First-principles data

TiCo2P2 (titanium cobalt phosphide) (I4/mmm, no. 139)
functional: DFT-PBEsol
remark: doubtful: it relaxed to a cell whose proportions differ from the given one's by over 8%
volume: 11.7 Å³ per atom